First-principles data

compound  space group  method  bulk modulus K [GPa]  lab value
NaCl-type silver monochloride  -  MACE-MPA-0 (machine-learned potential)  43  bulk modulus = 44.1 GPa
InAlB2N4  Pm  PBE  177  -